First-principles data

Task: estimate the hybrid DFT (HSE06) result for the Σ13 (320)[001] symmetric tilt grain boundary in rock-salt MgO (remark: from thin grains and few k-points, so it can be tenths of an eV off).
Answer: computed forbidden gap 5.28 eV, highest occupied level vs. bulk VBM 0.26 eV and lowest unoccupied state energy referenced to the bulk conduction-band minimum -1.01 eV